- In₂Al₄As₃P₃ [P3m1]: GGA-PBE (remark: doubtful: it includes the strain energy of another functional's geometry) alloy formation enthalpy from the P3m1 parent compounds InAl₂As₃ and InAl₂P₃ 16.39 meV per atom